| Crystal | Symmetry | Method | Result |
|---|---|---|---|
| BiGaO3 | R-3 | SG4 | mean electronic relative permittivity 4.890; long-wavelength refractive index (mean over directions) 2.211; birefringence (extraordinary less ordinary index) -0.096 |
| La4Sb2S3 | P-3m1 | r2SCAN+D3(BJ) | density 5.196 g/cm³; mean distance to the nearest neighbour 2.970 Å; lattice constant a 4.478 Å; lattice constant c 16.48 Å; mean distance from the La site to its first shell of neighbours 3.008 Å |
| ScPdPtSn | F-43m | PET-MAD-S 1.6 (machine-learned potential) | energy of formation -0.93 eV per atom |
| Ti3Mo3IrAl | R3 | LDA | volume 14.8 Å³ per atom |